Simulation summary

At the SevenNet-l3i5 (machine-learned potential) level, Al4 Co1 Pt2 Rh1 (Cmmm, No. 65) shows an arithmetic mean of the Voigt and Reuss shear moduli of 48.49 GPa, a Young's modulus E in the Hill approximation of 133.3 GPa, a ν (Hill average) of 0.374, a polycrystalline longitudinal sound velocity of 4.919 km s⁻¹, an aggregate shear-wave velocity V_S of 2.204 km s⁻¹ and a Debye temperature from elastic constants of 309.2 K.

At the PET-OMAD-S (machine-learned potential) level, Ag12 Cu1 In3 (P4/mmm, No. 123) shows an arithmetic mean of the Voigt and Reuss shear moduli of 26.83 GPa, a Young's modulus E in the Hill approximation of 73.98 GPa, an elastic modulus C11 of 122.0 GPa, an elastic modulus C12 of 92.49 GPa, an elastic modulus C13 of 91.08 GPa and an elastic modulus C33 of 122.1 GPa.

According to GGA-PBEsol, Ag2 Cd1 Se2 Sn1 Te2 (C2, No. 5) has an arithmetic mean of the Voigt and Reuss shear moduli of 13.34 GPa, a Young's modulus E in the Hill approximation of 36.59 GPa, a ν (Hill average) of 0.372, a polycrystalline longitudinal sound velocity of 3.309 km s⁻¹, an aggregate shear-wave velocity V_S of 1.494 km s⁻¹ and a Debye temperature from elastic constants of 161.7 K.

At the GGA-PBEsol level, Cd3Hg2Se5 (Imm2) shows an arithmetic mean of the Voigt and Reuss shear moduli of 14.91 GPa, a Young's modulus E in the Hill approximation of 40.83 GPa, a ν (Hill average) of 0.369, a polycrystalline longitudinal sound velocity of 3.301 km s⁻¹, an aggregate shear-wave velocity V_S of 1.504 km s⁻¹ and a Debye temperature from elastic constants of 165.2 K.

At the PET-OMat-S (machine-learned potential) level, ordered AgGe0.5Si0.5Te2 (Fmm2, No. 42) shows an arithmetic mean of the Voigt and Reuss shear moduli of 9.88 GPa, a Young's modulus E in the Hill approximation of 26.77 GPa, a ν (Hill average) of 0.355, a polycrystalline longitudinal sound velocity of 2.856 km s⁻¹, an aggregate shear-wave velocity V_S of 1.356 km s⁻¹ and a Debye temperature from elastic constants of 143.2 K.

At the MACE-MPA-0 (machine-learned potential) level, Co2PdPtMn8 (C2/m) shows an arithmetic mean of the Voigt and Reuss shear moduli of 72.26 GPa, a Young's modulus E in the Hill approximation of 164.9 GPa, a ν (Hill average) of 0.141, a polycrystalline longitudinal sound velocity of 4.285 km s⁻¹, an aggregate shear-wave velocity V_S of 2.770 km s⁻¹ and a Debye temperature from elastic constants of 388.7 K.

According to PET-OMat-S (machine-learned potential), La5As4Sb (I4/mmm) has an arithmetic mean of the Voigt and Reuss shear moduli of 33.59 GPa, a Young's modulus E in the Hill approximation of 85.23 GPa, an elastic modulus C11 of 102.8 GPa, an elastic modulus C12 of 57.67 GPa, an elastic modulus C13 of 22.46 GPa and an elastic modulus C33 of 141.9 GPa.

At the PET-OMat-S (machine-learned potential) level, As1 Au5 Ti1 (P4/mmm, No. 123) shows an arithmetic mean of the Voigt and Reuss shear moduli of 20.42 GPa, a Young's modulus E in the Hill approximation of 57.59 GPa, an elastic modulus C11 of 121.7 GPa, an elastic modulus C12 of 97.16 GPa, an elastic modulus C13 of 95.07 GPa and an elastic modulus C33 of 149.0 GPa.

According to MACE-MPA-0 (machine-learned potential), Pb5 Pt2 (R-3m, No. 166) has an arithmetic mean of the Voigt and Reuss shear moduli of 12.91 GPa, a Young's modulus E in the Hill approximation of 35.68 GPa, an elastic modulus C11 of 69.94 GPa, an elastic modulus C12 of 37.85 GPa, an elastic modulus C13 of 45.91 GPa and an elastic modulus C33 of 54.56 GPa.

At the r²SCAN level, K2 Li1 P1 (Cmcm, No. 63) shows an arithmetic mean of the Voigt and Reuss shear moduli of 10.59 GPa, a Young's modulus E in the Hill approximation of 26.99 GPa, a ν (Hill average) of 0.274, a polycrystalline longitudinal sound velocity of 4.480 km s⁻¹ and an aggregate shear-wave velocity V_S of 2.499 km s⁻¹.

According to SevenNet-0 (machine-learned potential), Sc3Ga (Pm-3m) has an arithmetic mean of the Voigt and Reuss shear moduli of 11.77 GPa, a Young's modulus E in the Hill approximation of 33.44 GPa, an energy difference ΔE with respect to the P63/mmc phase of 7.38 meV per atom and a ν (Hill average) of 0.421.

At the MACE-MPA-0 (machine-learned potential) level, BaOsGeO6 (P-31m) shows an arithmetic mean of the Voigt and Reuss shear moduli of 23.33 GPa, a Young's modulus E in the Hill approximation of 61.17 GPa, a highest Γ-point phonon frequency of the simulation cell of 621.2 1/cm, a relative energy E_rel (reference: P312 ordering) of 114.0 meV per atom, a ν (Hill average) of 0.311 and a polycrystalline longitudinal sound velocity of 3.783 km s⁻¹.

At the PET-MAD-S 1.6 (machine-learned potential) level, As1 Cu1 Ga2 S2 (I-4m2, No. 119) shows an arithmetic mean of the Voigt and Reuss shear moduli of 35.73 GPa, a Young's modulus E in the Hill approximation of 91.89 GPa, an elastic modulus C11 of 130.8 GPa, an elastic modulus C12 of 29.03 GPa, an elastic modulus C13 of 56.01 GPa and an elastic modulus C33 of 99.78 GPa.

At the PET-OMAD-S (machine-learned potential) level, Cd2 Pd1 Pt3 Y2 (P3m1, No. 156) shows an arithmetic mean of the Voigt and Reuss shear moduli of 36.88 GPa, a Young's modulus E in the Hill approximation of 100.5 GPa, an elastic modulus C11 of 177.7 GPa, an elastic modulus C12 of 112.7 GPa, an elastic modulus C13 of 84.13 GPa and an elastic modulus C33 of 185.3 GPa.

According to GGA-PBEsol, americium tribromide (P63/m, No. 176) has an arithmetic mean of the Voigt and Reuss shear moduli of 16.33 GPa, a Young's modulus E in the Hill approximation of 41.69 GPa, an elastic modulus C11 of 44.06 GPa, an elastic modulus C12 of 15.47 GPa, an elastic modulus C13 of 29.09 GPa and an elastic modulus C33 of 56.18 GPa.

According to PET-OMAD-S (machine-learned potential), ordered Ba0.5Ca0.5Ag2GeS4 (P222, No. 16) has an arithmetic mean of the Voigt and Reuss shear moduli of 17.08 GPa, a Young's modulus E in the Hill approximation of 45.71 GPa, a ν (Hill average) of 0.338, a polycrystalline longitudinal sound velocity of 3.809 km s⁻¹, an aggregate shear-wave velocity V_S of 1.883 km s⁻¹ and a Debye temperature from elastic constants of 225.3 K.